DFT results

## PtAu in P-6m2, hexagonal, +0.75% (0001) biaxial strain
DFT-r2SCAN results
mean Fermi velocity: 7.726 10⁵ m/s
energy relative to the unstrained cell: 1.596 meV/atom
mean in-plane stress, positive in tension: 2.300 GPa

## AlAsO4 in P3121
HSE06@PBE results
computed smallest direct gap: 5.738 eV

## CaHgF4 in Cmmm, orthorhombic
SevenNet-l3i5 (machine-learned potential) results
shear modulus (Hill average): 12.61 GPa
Young's modulus (Hill average): 35.40 GPa

## ZrZnSi in P-62m
DFT-PBEsol results
density of states within about 0.2 eV of the Fermi level: 0.308 states/eV per atom